Calculated properties

zinc-doped GaAs containing 45 mol% AlAs, with a dopant concentration of 10^18.6 cm⁻³, after growth in 10^−3 bar of hydrogen at 520 °C and anion share 0.5 followed by annealing at 350 °C / HSE (33% exact exchange) with Kumagai-Oba correction / acceptor binding energy: 0.0602 eV
PmPdAs in P6₃/mmc, #194 / DFT-r2SCAN / E_f: -1.34 eV atom⁻¹
RbAcTiO4 in P4/nmm / DD-r2SCANH with spin-orbit coupling / bandgap difference (lowest direct − fundamental, DD-r2SCANH): 0.04 eV
Li₃AgCl₄ in Cmmm, #65 / DFT-r2SCAN / V/N: 18.3 Å3/atom
Tm3Cu4Ge4 in Immm, (121) surface / PET-MAD (on structures that it relaxed, not DFT) / MLIP activation barrier Ea for H₂ dissociation from the gas phase at MLIP-optimized geometries: 0.16 eV / ΔE‡(H₂* dissociation, MLIP//MLIP): 0.33 eV
Cs₄Mo₃O₁₀(OH)₂ in P1, #1 / DFT-r2SCAN / energy gain on self-trapping of an excess electron: 1.71 eV / self-trapped electron level depth: 3.78 eV / energy level below the CBM of an electron self-trapped on Mo: 3.78 eV
Tb₃NS₃ in Pnma, #62 / DFT-r2SCAN (remark: 4f moments left out) / total magnetic moment per atom: 0.00 μB/atom
molybdenum (Mo), (321) face / DFT-PBE / work function: 4.19 eV; vs experiment: work function 4.14 eV ((321) face, relative to emitter average, field emission)
CrTiO₅ in Cc, #9 / r2SCAN+rVV10 / V/N: 12.9 Å3/atom
CsRbNiF₆ in F-43m, #216 / DFT-r2SCAN / mass density: 3.96 g/cm³ / energy above the convex hull of competing phases: 8 meV per atom / cohesive energy per atom: 3.75 eV atom⁻¹
TlZnF3 in Pm-3m / DFT-r2SCAN / E_f: -2.35 eV atom⁻¹
BaGa₂Si₂ (001) surface in I4/mmm, #139 / DFT-r2SCAN / surface energy: 0.47 J/m²
PbTi₂SnO₆ in R3, #146 / DFT-HSE06 / computed Eg: 2.44 eV
Br/Si₆/H with a hole density of 2.4×10¹³ cm⁻² under 1.5% tensile strain / DFT-r2SCAN / Stark-effect gap shift ΔEg: -32 meV / Vg: -2.64 V / capacitance-equivalent SiO₂ thickness: 1.40 nm
BP, doped with 10^18.2 cm⁻³ Be, grown at 1100 °C with anion share 0.45 / VASP (PBEsol with hybrid band edges) (remark: in holes, at the solubility limit) / base-10 logarithm of the doping limit per cm³: 18.71
Ba2ScAlPo5 in Cmc21 / DFT-r2SCAN / mass density: 6.81 g/cm³ / energy above the convex hull of competing phases: 11 meV per atom / cohesive energy per atom: 3.76 eV atom⁻¹
Cs₂Li₂Pt₃Ga₄ in P-3m1, #164 / DFT-PBE / V/N: 26.1 Å3/atom
cubic barium stannate (100) surface / r2SCAN+rVV10 / surface energy: 1.42 J/m²
Os₃Pt/Ru(0001) surface at 100 Pa and 300 °C / our DFT code (PBE) (remark: counted from water less hydrogen) / energy of adsorbed oxygen: -0.21 eV
Si: silicon with 2 C, 1 Ge and 1 H added, and 1 Si removed, in charge state −1, structure 19dcee / our DFT code (PBEsol) / energy referenced to the starting point: 0.53 eV
SnS2 in Fd-3m, (100) surface / r2SCAN+rVV10 / surface energy: 0.52 J/m²
RbKSiF₆ in F-43m, #216 / r2SCAN+U ΔSCF, scaled to measurement / estimated lowest Eu²⁺ 4f→5d absorption energy: 3.86 eV
Ta6N2H in P-31m, (10-10) surface / DFT-r2SCAN / work function: 3.72 eV
Mg in Al at 230 °C and +0.4 GPa / VASP (PBE) (remark: positive pressure is hydrostatic tension) / barrier height of the exchange jump: 0.423 eV / Ω_rel of the solute: 5.06 Å3 / ν0: 5.24 THz / log₁₀[D_solute/(cm² s⁻¹)]: -13.37
SrPt (20-21) surface in P6₃/mmc, #194 / DFT-PBE / surface energy: 0.77 J/m²
PbInF₇ in P2₁, #4 / r2SCAN+rVV10 / DOS effective mass of electrons mde: 0.48 mₑ / electron effective mass in the lightest direction: 0.47 mₑ / m*e along the heaviest axis: 0.51 mₑ / CB to CB+1 separation ΔE at the CBM k-point: 1.81 eV / m*_DOS,h: 15.16 mₑ / effective hole mass mh* along the direction of smallest mass: 13.06 mₑ
HfO(SO4) in C2/c, interstitial H / r2SCAN, against HSE06's band edges / donor level of interstitial hydrogen below the conduction-band minimum: 1.19 eV / energy of the defect's acceptor level (E_VBM = 0): 4.48 eV / trap depth of the deepest defect level, relative to the nearest band edge: 1.19 eV
CuI with 10^17.3 lithium dopant atoms per cubic centimetre, synthesized at 350 °C with the anion share set to 0.8 / VASP (PBEsol with hybrid band edges) / log₁₀ of the valence-band hole concentration in cm⁻³: 19.21 / common logarithm of the compensating charge per cubic centimetre: 18.07 / log10 dopant solubility [cm^-3]: 21.44 / supersaturation in energy terms: -0.512 eV
Ir on 3-plane AlP on Si(110) / our DFT code (LDA) / n-type Schottky barrier height: 0.940 eV / log₁₀ D(E_midgap): 13.12 per eV and cm² / work of separation: 2.44 J/m²
Ca₂ScNbSb₂ in P-4m2, #115 / r2SCAN+rVV10 / V/N: 25.4 Å3/atom
AcPtSn in P63/mmc, (10-12) surface / r2SCAN+rVV10 / work function: 3.76 eV
Cs₂Pt₅GaP₂ in P4/mmm, #123 / r2SCAN+rVV10 / mass density: 9.09 g/cm³ / cohesive energy per atom: 4.83 eV atom⁻¹ / total DOS at the Fermi energy: 0.28 per eV per atom